First-principles data

Task: estimate the DFT (PBEsol) result for TaPb2ScO6 (space group Pmm2) (biaxially strained by +0.5% in the (001) plane).
Answer: strain-induced change in total energy 0.455 meV atom⁻¹ and avg. in-plane stress (+ = tension) 1.234 GPa

Q: What does HSE06@PBE give for In5BN6 (space group P31m)?
A: The calculated lowest direct bandgap is 1.172 eV.